crystal; method; remark; result
Si hopping along B(for Si⁰)-Si³⁺-O at a Si(001)/SiO2 interface, model A (entry 25: Si-Si 2.34 Å, Si-O-Si 140°); HSE06 (CP2K, on a learned potential's structure); -; "energy change in the hop -0.810 eV; migration barrier 0.89 eV"
As migration along Se–O–Si⁴⁺ (Se on a Si³⁺ site) at the Si(110)/SiO2 interface (model A, across bridge 6, Si–O–Si angle 131°); HSE06 (CP2K, on a learned potential's structure); -; energy change in the hop -0.850 eV
Se jump along Si(0)-Si(II)-O in model B of the Si(001)–SiO2 interface strained by -1.5% (entry no. 21, Si-Si distance 2.35 Å, Si-O-Si angle 142°); HSE06 (VASP, on a learned potential's structure, mesh: 2); -; energy change in the hop 2.73 eV
oxygen diffusion via Si⁰–Si²⁺–O at the +2.0% strained Si(001)/SiO2 interface (model B, entry 35, d(Si–Si) = 2.42 Å, ∠Si–O–Si = 145°); HSE06 (VASP, on relaxed structures, cutoff ev: 600, fock grid: Normal, mesh: 4); -; energy change in the hop 5.97 eV
O–Si⁴⁺–O migration pathway for N around site 79 of amorphous SiO2 sample A (Si–O–Si angles of 137° and 138°); r²SCAN (VASP, on a learned potential's structure, mesh: 2); -; energy change in the hop -0.120 eV
Ga hopping along Si³⁺-O-Si⁴⁺ in amorphous SiO2 with an oxygen vacancy (across 1: Si-O-Si 115°); HSE06 (CP2K, on relaxed structures, mesh: 1, spin orbit: False); -; energy change in the hop 0.06 eV
C migration along O–Hf–NH (Hf substituting for Si⁴⁺ and NH for O) at the Si(110)/SiO2 interface (model A, site 11, Si–O–Si angles 131° and 134°); HSE06; -; energy change in the hop -2.03 eV
hydrogen migrating in charge state +1 along Si⁰-Si²⁺-O (entry 30, with 2.37 Å Si-Si bond and 143° Si-O-Si angle) at the model B interface between (001) silicon and SiO2 at a strain of +1.0%; HSE06; -; energy change in the hop 0.610 eV
P migration along the Si⁰-Si¹⁺-O path at a thick Si(001)/SiO2 interface (model G, entry 26, Si-Si bond length 2.33 Å, Si-O-Si bond angle 137°); HSE06 (CP2K, on relaxed structures); -; energy change in the hop -0.890 eV
Si⁰→Si³⁺→O jump of antimony in Si(001)/SiO2 interface model B (entry 5: Si-Si distance 2.34 Å, Si-O-Si angle 137°) at an applied strain of +0.4%; HSE06 (CP2K, on relaxed structures, arrangements: 3); -; energy change in the hop 0.790 eV
Li hopping along Si²⁺-O-Si²⁺ at a Si(001)/SiO2 interface, model B (across 15: Si-O-Si 143°) with charge +1; HSE06 (CP2K, on a learned potential's structure); -; energy change in the hop -0.100 eV
O-Si⁴⁺-O pathway for silicon migration in thick Si(001)/SiO2 interface model A strained by +0.7% (around site 18, θ(Si-O-Si) = 136° and 129°); HSE06 (CP2K, on relaxed structures, arrangements: 3, auxiliary basis: admm-tz2p); -; energy change in the hop 0.810 eV
B hopping along Si⁰-Si³⁺-S(for O) at a Si(110)/SiO2 interface, model A (entry 1: Si-Si 2.33 Å, Si-O-Si 125°) at -3.0% strain with charge +1; HSE06 (VASP, on a learned potential's structure, mesh: 2); -; energy change in the hop 0.02 eV
Se migration along Ge-Si²⁺-O with Ge substituting for Si⁰ at the Si(001)/SiO2 interface under -1.5% strain (model B, entry 21, Si-Si bond length 2.35 Å, Si-O-Si angle 142°); r²SCAN (VASP, relaxed, arrangements: 3); -; energy change in the hop 2.42 eV
F hopping along Si³⁺-O-Si³⁺ at a Si(110)/SiO2 interface, model D (across 13: Si-O-Si 137°) with charge +1; r²SCAN (VASP, relaxed, force limit: 0.015, mesh: 3); -; energy change in the hop 0.210 eV
Pb hopping along Si¹⁺-O-Si⁴⁺ at a Si(110)/SiO2 interface, model A (across 28: Si-O-Si 150°); HSE06 (CP2K, on relaxed structures, arrangements: 3, auxiliary basis: admm-tz2p, cutoff ry: 1400, force limit: 0.025); -; energy change in the hop 0.910 eV
Si migration along the Si³⁺–Ge–Si⁴⁺ path (Ge replacing O) at the Si(001)/SiO2 interface (model A, across-type path 4, Si–O–Si angle 131°); HSE06 (VASP, on a learned potential's structure, mesh: 2); -; energy change in the hop -1.44 eV
Pb moving from Si²⁺ to Si⁴⁺ across S-substituted O site 26 (159° Si-O-Si angle) at the rough interface of SiO2 on (001)-oriented Si; HSE06 (CP2K, on relaxed structures, arrangements: 3, auxiliary basis: admm-tz2p); -; energy change in the hop 0.150 eV
elementary silicon diffusion step along the O–Si⁴⁺–NH linkage (O replaced by NH) at the SiO2-on-Si(001) boundary (structural model A, around site 19, 144° and 155° Si–O–Si bridges); HSE06 (VASP, on relaxed structures); -; energy change in the hop 0.830 eV
S migration along the Si⁰–Si²⁺–O path at the Si(001)/SiO2 interface (model B, entry 30, Si–Si bond length 2.37 Å, Si–O–Si bond angle 143°); HSE06 (VASP, on a learned potential's structure, mesh: 2); -; energy change in the hop 2.29 eV
As hopping along Si²⁺-O-Si³⁺ at a rough Si(001)/SiO2 interface (across 30: Si-O-Si 171°) at +6.0% strain; HSE06; -; "energy change in the hop 0.000 eV; migration barrier 1.84 eV"
O migration along Si³⁺–AlH–Ge (AlH substituting for O and Ge for Si³⁺) in model D of the Si(110)/SiO2 interface (crossing 13, Si–O–Si angle 137°); HSE06 (CP2K, on relaxed structures, arrangements: 3, auxiliary basis: admm-tz2p); -; energy change in the hop 1.73 eV
Sn migration in the +1 charge state along Si⁴⁺-S-Si⁴⁺ (S substituting for O) in amorphous SiO2 (model B, across site 9, Si-O-Si angle 129°) under -3.9% strain; HSE06 (VASP, on a learned potential's structure, spin orbit: False); -; energy change in the hop 0.840 eV
Ge hopping along O-Si⁴⁺-O in amorphous SiO2, model E (around 25: Si-O-Si 120° and 124°) at +1.5% strain; HSE06 (CP2K, on relaxed structures); -; energy change in the hop 0.420 eV
Te migration along Ge-Si²⁺-O with Ge substituting for Si⁰ at the Si(001)/SiO2 interface under -1.5% strain (model B, entry 21, Si-Si bond length 2.35 Å, Si-O-Si angle 142°); HSE06; -; energy change in the hop 1.58 eV
B hopping along Si⁰-Si²⁺-O at a thick rough Si(001)/SiO2 interface, model C (entry 34: Si-Si 2.36 Å, Si-O-Si 138°); HSE06 (VASP, on a learned potential's structure, mesh: 2); -; energy change in the hop -1.41 eV
rubidium jump from O-site NH via Si⁴⁺ to O, around site 116 (Si-O-Si bond angles 154° and 141°) in model A of the amorphous SiO2 network; HSE06 (VASP, on a learned potential's structure); -; energy change in the hop 0.790 eV
B hopping along Si³⁺-NH(for O)-Si⁴⁺ at a Si(110)/SiO2 interface, model E (across 2: Si-O-Si 121°) with charge +1; HSE06 (VASP, on relaxed structures, arrangements: 3, mesh: 1, repeats: 2x1x1); -; energy change in the hop -0.200 eV
Si hopping along N(for Si³⁺)-O-Si⁴⁺ at a Si(110)/SiO2 interface, model A (across 1: Si-O-Si 125°) at -0.1% strain; HSE06; -; "energy change in the hop 4.14 eV; migration barrier 4.14 eV"
carbon diffusion via Si⁰-Si³⁺-O in Si(110)/SiO2 interface model H (entry 38, d(Si-Si) = 2.33 Å, ∠Si-O-Si = 137°); HSE06 (VASP, on relaxed structures, arrangements: 8, force limit: 0.02); -; energy change in the hop 3.16 eV
Pb migration along Si⁰–Ge–O (Ge on the Si³⁺ site) at the Si(001)/SiO2 interface (model A, entry 2, Si–Si = 2.33 Å, ∠Si–O–Si = 124°); HSE06; the structure didn't stay intact; energy change in the hop -1.35 eV
B migration along the Si⁰-Ge-O path with Ge replacing Si²⁺ at the Si(001)/SiO2 interface under -5.0% strain (model A, entry 32, Si-Si bond length 2.36 Å, Si-O-Si bond angle 142°); r²SCAN (VASP, relaxed, force limit: 0.08, spin orbit: False); -; energy change in the hop -1.70 eV